Within r2SCAN, SrCu2Ga (P63/mmc) is found to have an average QTAIM atomic volume of Sr of 21.5 Å3, an average QTAIM atomic volume of Cu of 19.3 Å3 and an average QTAIM atomic volume of Ga of 22.8 Å3.
YFeF6 (R-3) was studied in r²SCAN+U, where its average QTAIM atomic volume of Y equals 12.6 Å3, its average QTAIM atomic volume of Fe equals 7.2 Å3 and its average QTAIM atomic volume of F equals 16.7 Å3.
Within r²SCAN+rVV10, SrAgSb2 (Pnma) is found to have an average QTAIM atomic volume of Sr of 19.7 Å3, an average QTAIM atomic volume of Ag of 21.2 Å3 and an average QTAIM atomic volume of Sb of 35.3 Å3.
Within r²SCAN+rVV10, Rb3La2NdS6 (C2/m) is found to have an average QTAIM atomic volume of Rb of 28.3 Å3, an average QTAIM atomic volume of La of 21.5 Å3, an average QTAIM atomic volume of Nd of 19.5 Å3 and an average QTAIM atomic volume of S of 35.3 Å3.
Within r2SCAN, V5Mo4 (I4/mmm) is found to have an average QTAIM atomic volume of V of 11.7 Å3 and an average QTAIM atomic volume of Mo of 17.3 Å3.
Within r2SCAN, TaWIr2 (Pmmm) is found to have an average QTAIM atomic volume of Ta of 12.4 Å3, an average QTAIM atomic volume of W of 13.6 Å3 and an average QTAIM atomic volume of Ir of 17.7 Å3.
Within r2SCAN, Sr3FeN3 (Cmcm) is found to have an average QTAIM atomic volume of Sr of 18.4 Å3, an average QTAIM atomic volume of Fe of 15.7 Å3 and an average QTAIM atomic volume of N of 18.3 Å3.
Within r²SCAN+rVV10, RbCuMgS2 (Cmme) is found to have an average QTAIM atomic volume of Rb of 27.7 Å3, an average QTAIM atomic volume of Cu of 17.9 Å3, an average QTAIM atomic volume of Mg of 6.0 Å3 and an average QTAIM atomic volume of S of 33.5 Å3.
Within r²SCAN+rVV10, NbSbF10 (P-1) is found to have an average QTAIM atomic volume of Nb of 8.9 Å3, an average QTAIM atomic volume of Sb of 8.2 Å3 and an average QTAIM atomic volume of F of 14.6 Å3.
Sr2NiTeO6 (P21/c) was studied in r²SCAN+U, where its average QTAIM atomic volume of Sr equals 15.6 Å3, its average QTAIM atomic volume of Ni equals 8.7 Å3, its average QTAIM atomic volume of Te equals 8.2 Å3 and its average QTAIM atomic volume of O equals 12.7 Å3.
Within r2SCAN, Ni15RhGe4 (P4/mmm) is found to have an average QTAIM atomic volume of Ni of 10.6 Å3, an average QTAIM atomic volume of Rh of 14.2 Å3 and an average QTAIM atomic volume of Ge of 12.4 Å3.
Within r2SCAN, KCuMnS3 (P21/m) is found to have an average QTAIM atomic volume of K of 20.8 Å3, an average QTAIM atomic volume of Cu of 11.9 Å3, an average QTAIM atomic volume of Mn of 9.5 Å3 and an average QTAIM atomic volume of S of 26.4 Å3.
Within r2SCAN, BiNb3(PO4)6 (R3) is found to have an average QTAIM atomic volume of Bi of 17.5 Å3, an average QTAIM atomic volume of Nb of 8.9 Å3, an average QTAIM atomic volume of P of 2.8 Å3 and an average QTAIM atomic volume of O of 16.7 Å3.
LaRhCN (P4/nmm) was studied in r2SCAN, where its average QTAIM atomic volume of La equals 19.2 Å3, its average QTAIM atomic volume of Rh equals 14.7 Å3, its average QTAIM atomic volume of C equals 7.4 Å3 and its average QTAIM atomic volume of N equals 13.2 Å3.
Ti8FeZn3 (P4/mmm) was studied in r2SCAN, where its average QTAIM atomic volume of Ti equals 13.5 Å3, its average QTAIM atomic volume of Fe equals 18.0 Å3 and its average QTAIM atomic volume of Zn equals 19.3 Å3.
Within r2SCAN, Mg3In4Sn4 (C2/m) is found to have an average QTAIM atomic volume of Mg of 8.1 Å3, an average QTAIM atomic volume of In of 29.0 Å3 and an average QTAIM atomic volume of Sn of 34.9 Å3.
Sc4Au3Ga (R-3m) was studied in r2SCAN, where its average QTAIM atomic volume of Sc equals 11.2 Å3, its average QTAIM atomic volume of Au equals 28.7 Å3 and its average QTAIM atomic volume of Ga equals 23.2 Å3.
Mg9Pd11Ga4 (Cmmm) was studied in r2SCAN, where its average QTAIM atomic volume of Mg equals 5.8 Å3, its average QTAIM atomic volume of Pd equals 24.5 Å3 and its average QTAIM atomic volume of Ga equals 14.4 Å3.
Rh3Zn2Ge2 (R-3m) was studied in r2SCAN, where its average QTAIM atomic volume of Rh equals 16.3 Å3, its average QTAIM atomic volume of Zn equals 13.4 Å3 and its average QTAIM atomic volume of Ge equals 13.7 Å3.
Within r2SCAN, Ba2Sr5Au4 (C2/m) is found to have an average QTAIM atomic volume of Ba of 35.7 Å3, an average QTAIM atomic volume of Sr of 25.6 Å3 and an average QTAIM atomic volume of Au of 51.8 Å3.
Within r2SCAN, Li6ReO6 (P-1) is found to have an average QTAIM atomic volume of Li of 3.0 Å3, an average QTAIM atomic volume of Re of 9.3 Å3 and an average QTAIM atomic volume of O of 15.5 Å3.
Within r²SCAN+rVV10, Fr2NaTlI6 (Fm-3m) is found to have an average QTAIM atomic volume of Fr of 48.0 Å3, an average QTAIM atomic volume of Na of 9.5 Å3, an average QTAIM atomic volume of Tl of 21.4 Å3 and an average QTAIM atomic volume of I of 52.4 Å3.
Within r2SCAN, CeOS (P4/nmm) is found to have an average QTAIM atomic volume of Ce of 16.0 Å3, an average QTAIM atomic volume of O of 10.9 Å3 and an average QTAIM atomic volume of S of 23.2 Å3.
Sc3Fe2Ga6 (Pnma) was studied in r2SCAN, where its average QTAIM atomic volume of Sc equals 11.6 Å3, its average QTAIM atomic volume of Fe equals 14.4 Å3 and its average QTAIM atomic volume of Ga equals 19.0 Å3.